With transition-state theory on r2SCAN+rVV10, we obtain for the reaction C3H9OSi* + H* → C3H10OSi at a full inhibitor layer of (dimethylamino)trimethylsilane (bound by SiMe3(NMe2) + H* → SiC3H9* + C2H7N; 2.8 per nm²) on hydroxylated wurtzite ZnO(0001), with 5.6 bridging OH per nm² (1.44 nm² cell) (remark: this method missed its lab check on layers' densities and losses; the polar slab has an unscreened field; the saddle may be that of another motion) a log₁₀ of the net reaction rate per surface site (s⁻¹) at 150 °C, side reactions ignored of -13.7, a log₁₀ of the net reaction rate per surface site (s⁻¹) at 250 °C, side reactions ignored of -7.6, a log₁₀ of the net reaction rate per surface site (s⁻¹) at 350 °C, side reactions ignored of -3.5 and a log₁₀ of the net reaction rate per surface site (s⁻¹) at 450 °C, side reactions ignored of -0.6.
Calculations on Mo(CO)6 adsorbed on a full inhibitor layer of trichloro(propyl)silane (bound by Si(nPr)Cl3 → SiC3H7Cl2* + Cl*; 1.7 per nm²), less one molecule per cell, on TiN(100) (clean surface) (1.78 nm² supercell) with rev-vdW-DF2//r2SCAN+rVV10 (remark: not checked against measurements; its electronic state is in doubt) yield an E_ads of the molecule (negative = bound) of -1.00 eV.
With transition-state theory on optB88-vdW//r2SCAN+rVV10, we obtain for the reaction Hf(NMe2)4 → C8H23HfN4* + H* (by C-H scission, on the surface's metal atoms; Hf(NMe2)4 = tetrakis(dimethylamido)hafnium) at a full inhibitor layer of aniline (bound by aniline → C6H6N* + ½ H2; 3.5 per nm²) on W(110), with half a layer of O in threefold hollows (2×1) (1.70 nm² cell, gas at 10 Pa) (remark: not checked against measurements; a product has no bond to the surface, and might desorb; assumes that the H is carried off; with estimated vibrations) a log₁₀ of the net reaction rate per surface site (s⁻¹) at 150 °C, side reactions ignored of -19.1, a log₁₀ of the net reaction rate per surface site (s⁻¹) at 250 °C, side reactions ignored of -16.9 and a log₁₀ of the net reaction rate per surface site (s⁻¹) at 350 °C, side reactions ignored of -15.3.
With r2SCAN+rVV10, we obtain for the reaction O-H* + Mo(cht)(CO)3 → O-Mo(CO)3(cht·H)* (Mo(cht)(CO)3 = tricarbonyl(cycloheptatriene)molybdenum) on amorphous WO3 with 4.1 OH per nm² (a model of tungsten's native oxide) (1.46 nm² cell) (remark: this method missed its lab check on barriers; a lower path may exist; one patch of a glass that a learned potential made) a surface reaction barrier starting from the adsorbed state of 0.99 eV and a transition-state energy referenced to the reactants at infinite separation of 0.04 eV.
With transition-state theory on r2SCAN+rVV10, we obtain for tetraisopropoxohafnium adsorbed on bare Co(0001) slab (1.47 nm² supercell) an activation energy for molecular desorption from the Arrhenius equation at 250 °C of 2.59 eV, a log10 of the prefactor of molecular desorption in s⁻¹ at 250 °C of 21.7, a base-10 logarithm of the rate constant for desorption of the intact molecule in s⁻¹ at 150 °C of -9.1, a base-10 logarithm of the rate constant for desorption of the intact molecule in s⁻¹ at 250 °C of -3.2, a base-10 logarithm of the rate constant for desorption of the intact molecule in s⁻¹ at 350 °C of 0.8 and a base-10 logarithm of the rate constant for desorption of the intact molecule in s⁻¹ at 450 °C of 3.6.
Calculations on MoCl5 adsorbed on a full inhibitor layer of phenylphosphonic acid (bound by PhPO3H2 + OH* → PC6H6O3* + H2O; 3.6 per nm²) on a-Al2O3 slab with 7.2 surface OH per nm² (1.11 nm² supercell) with rev-vdW-DF2//r2SCAN+rVV10 (remark: not checked against measurements; includes a rearrangement of the surface; one patch of a glass that a learned potential made; the slab has a lower form) yield an E_ads of the molecule (negative = bound) of -0.83 eV.
With r2SCAN+rVV10, we obtain for the reaction Ru(cymene)(chd·H)* + H2 → RuH(cymene)(chd·H)* + H* (with that H on an atom that held the fragment) on amorphous Ta2O5 with 4.7 OH per nm², carrying the product of O-H* + Ru(cymene)(chd) → O-Ru(cymene)(chd·H)* (1.27 nm² cell) (remark: one patch of a glass that a learned potential made; the slab has a lower form) a dTS(H–O) of the bond formed in the reaction of 2.03 Å, a dTS(Ru–H) of the bond formed in the reaction of 2.37 Å, an interatomic H–H distance at the TS for a bond that breaks of 0.76 Å and a lower bound on the imaginary frequency along the reaction coordinate at the transition state of 238 cm^-1.
With transition-state theory on r2SCAN+rVV10 (no better than guessing on published processes), we obtain for the initial uptake of tetrakis(dimethylamido)hafnium with no inhibitor on clean W(110) against amorphous HfO2 bearing 6.7 F/nm² (P_prec = 10 Pa) (remark: this method missed its lab check on sticking probabilities; first steps on ideal surfaces, not a film's selectivity; one patch of a glass that a learned potential made; the slab has a lower form; this approach missed its lab check on selectivity; uptake on W(110) may be too high; uptake on fluorinated HfO2 may be too high) a log10 relative uptake rate of W(110) with respect to the fluorinated surface of HfO2 at 150 °C of 0.0, a log10 relative uptake rate of W(110) with respect to the fluorinated surface of HfO2 at 250 °C of 0.0 and a log10 relative uptake rate of W(110) with respect to the fluorinated surface of HfO2 at 350 °C of 0.0.